At the DD-RSH-CAM level, the Sb_Mo defect in 2H-MoTe2 shows a closest antimony–tellurium distance, charge state -2 of 2.86 Å and a displacement of Sb from the lattice site in charge state -2 of 0.44 Å.